HISS gives a near-interface oxygen vacancy in the a-Al$_{2}$O$_{3}$/ZnO(11-20) stack (3.9 Å inside the ZnO layer from interface no. 2, 4-fold Zn coordination) (remark: one site in one model; shallow levels aren't counted) an equilibrium trap charge state with the Fermi level at E$_{v}$ of ZnO of 2 e and a stable charge state at the CBM of ZnO of 0.00 e.
r2SCAN meta-GGA predicts that migration of the Os interstitial in ZrB$_{2}$ [P6/mmm] (remark: not checked against measurements) has a barrier to migration parallel to the (001) plane of 3.30 eV, an upper bound on the migration barrier for three-dimensional diffusion of 3.80 eV, a ΔE (true interstitial − most stable form, on a host atom's site) of 2.69 eV and a migration barrier for purely interstitial diffusion, without occupying a host lattice site of 0.79 eV.
PBEsol (partly with r²SCAN force constants) + T-matrix and Boltzmann transport predicts that a Ni substitutional on Ga (NiGa) in GaN (1 × 10^20 defects per cm^3, each with charge -1 and 2 unpaired electrons, no scattering by free carriers, mean over crystal directions) (remark: the same calculation in r2SCAN missed its lab check on dopants that give free carriers; leaves out scattering by the defect's spin or reorientation; from a small supercell, whose images affect the defect strongly; sensitive to a small gap between the defect's levels) has a κ$_{lat}$ at 300 K with the defects modeled as pure mass disorder of 213 W m⁻¹ K⁻¹.
r²SCAN on HSE06 geometries gives the N–Be complex (NB–BeB) in h-BN [P6$_{3}$/mmc] (at the measured lattice, charge 0, spin 1/2, about Cs symmetry, nucleus: B with 3 N at 1.43 to 1.48 Å, 2.47 Å from the atom with the most spin) (remark: in a test radical the isotropic part was over 25% off the all-electron value) an isotropic hyperfine parameter a for ¹¹B of -3.17 MHz and an axial part b of the boron-11 hyperfine tensor (where A∥ = a + 2b) of 0.60 MHz.
RPBE//rev-vdW-DF2 gives the reaction SiH2Cl2* → SiH2Cl* + Cl* on Si-terminated PtSi(011) (axes b < a < c) precovered with 3.8 CH2CHCH2 per nm² (1.58 nm² cell) (remark: the barrier may be too high, as the path starts above the reactants' lowest state; the layer rearranges into a higher form than its reference, and a lower one may exist; the reactant is unbound in this method, so this means little) an E$_{a}$ from the adsorbed reactant of 1.49 eV.
DFT-LDA gives perovskite-type KTaO$_{3}$ in which niobium replaces 6 of the tantalum atoms in 8 formula units (SG Cm, 1 SQS, stress = 0, pseudocubic a ≤ b ≤ c) (remark: the same calculation in PBEsol on the r2SCAN+rVV10 structure missed its lab check; one mode may be slightly unstable) a high-frequency dielectric constant along a of 5.86, a relative permittivity at optical frequencies for E ∥ b of 5.86 and an optical-frequency dielectric constant for E ∥ c of 5.71.
harmonic transition-state theory on r²SCAN+rVV10//rev-vdW-DF2 gives the surface reaction CH$_{2}$C(ads) + O(ads) → CHC(ads) + OH(ads) on Ir(100) (remark: the same calculation in rev-vdW-DF2 missed its lab check on barriers; a stray imaginary mode, so a lower structure may lie near) a log10 of the forward rate constant in site⁻¹ s⁻¹ at 200 °C and unit coverages of 4.4, a log10 of the forward rate constant in site⁻¹ s⁻¹ at 300 °C and unit coverages of 6.0, a log10 of the forward rate constant in site⁻¹ s⁻¹ at 400 °C and unit coverages of 7.1 and a 300 °C reverse rate constant per site at unit coverages, log10(k/s⁻¹) of 2.1.
optB88-vdW//rev-vdW-DF2 predicts that the elementary step HCHO* → CH$_{2}$* + O* on Rh(111) precovered with 1.9 cyclopentadienyl groups per nm² (lateral cell area: 1.57 nm²) (remark: the same calculation in rev-vdW-DF2 missed its lab check on clean surfaces' barriers; the clean surface's cell may differ in width) has an E$_{TS}$(covered) − E$_{TS}$(clean), both relative to the gas phase of -0.03 eV.
HSE06 hybrid DFT predicts that Te on Si's site next to Te on Si's site in diamond cubic Si [Fd-3m] (in its lowest form at each charge) has a minimum principal component of the elastic dipole tensor, charge state +2, Fermi level at the valence band maximum (positive for expansion) of 13.6 eV, an elastic dipole P$_{mid}$ (intermediate eigenvalue, positive for outward expansion of the crystal), charge +2, E$_{F}$ = VBM of 13.6 eV and a highest principal component of the elastic dipole tensor, P$_{max}$ (charge state +2, Fermi level at the valence band maximum, positive for expansion of the host) of 20.5 eV.
HSE06-D3(BJ)//r²SCAN+rVV10 predicts that the etch step *Ga + *OH + HF(g) + NH3(g) → *Ga-F + H2O(g) + NH3(g) (HF turning OH into H2O, with NH3 as the proton's relay) on GaAs(110), with one OH on each top Ga and one H on each top As (1.35 nm² cell) (remark: not checked against measurements; the surface is metastable, as it has a lower form) has a joint adsorption energy of both molecules prior to reaction, with negative values for bound states of -1.30 eV, a ΔE (separated reactants → separated products) of -0.35 eV, an E(adsorbed products) − E(separated reactants) of -1.49 eV and an E$_{des}$,total (both gaseous products) of 1.15 eV.
r2SCAN meta-GGA predicts that W diffusion along the Σ13 (31-40)[0001] symmetric tilt grain boundary in hcp Ru (remark: this method missed its lab check) has a Q = E$_{f}$ + E$_{m}$ along [0001] (E$_{f}$ = 0 if no defect must form) of 3.02 eV and a Q = E$_{f}$ + E$_{m}$ along [5-720] (E$_{f}$ = 0 if no defect must form) of 3.08 eV.
r2SCAN meta-GGA predicts that the Zr–Al complex (ZrGa–AlGa) in monoclinic Ga$_{2}$O$_{3}$ (net charge +1, at the Ga lattice position having 6 O atoms 1.94 to 2.07 Å away) has a ⟨q$_{Bader}$⟩ over 2 Ga atoms at 3.0 Å from the defect centre of 1.91 e, a Bader charge of one O atom 3.2 Å from the defect center of -1.40 e, a Bader charge of one O atom 3.3 Å from the defect center of -1.39 e, a ⟨q$_{Bader}$⟩ over 2 O atoms at 3.4 Å from the defect centre of -1.31 e, a Bader charge of one O atom 3.6 Å from the defect center of -1.30 e and a Bader charge of one Ga atom 4.1 Å from the defect center of 2.00 e.
DD-PBE0 on HSE06 geometries gives N on O's site next to Ta on Hf's site in monoclinic HfO2 [P21/c] (charge -1, spin 1/2, on the O site with 4 Hf at a mean 2.20 Å, about C1 symmetry, nucleus: O with 2 Hf at 2.03 to 2.12 Å and 1 Ta at 2.09 Å, 2.09 Å from the atom with the most spin) (remark: the sign means little, as η is near 1) a quadrupolar coupling constant χ of oxygen-17 of -1.38 MHz.
HSE06 on r²SCAN+rVV10 geometries predicts that CaO:Sr (rock salt, 1 Sr_Ca in 16 f.u.) (at zero stress) (remark: not checked against measurements) has an energy referenced to 0.937 CaO and 0.063 SrO in the rock-salt structure of 18.0 meV per formula unit.
HSE06 hybrid DFT gives substitutional Mo (MoC) in C [Fd-3m] (charge +1, spin 1/2, about C2v symmetry, nucleus: C with 4 C at 1.52 to 1.55 Å, 3.97 Å from the atom with the most spin, mean of 4 alike) an A$_{iso}$(¹³C) of 1.54 MHz, a dipolar ¹³C hyperfine coupling constant T (A∥ = a$_{iso}$ + 2T) of 0.49 MHz, a site spin magnetisation (Voronoi-cell integration) of 0.002 electrons and a PAW-sphere p spin population of the atom of 0.001 electrons.
r²SCAN with HSE06 band edges gives interstitial Ag in YAG (Y3Al5O12) [Ia-3d] (in the growth that favours it most, with chemical potentials relative to the elements of 0 eV for Ag) (remark: a lower state may be missing; not checked against measurements) an energy of formation for net charge +2 with the electron chemical potential at the VBM of 1.03 eV, an energy of formation for net charge +1 with the electron chemical potential at the VBM of 2.61 eV, an energy of formation for net charge 0 with the electron chemical potential at the VBM of 8.63 eV and a formation energy ΔE$_{f}$ with the Fermi level at the center of the bandgap of 5.73 eV.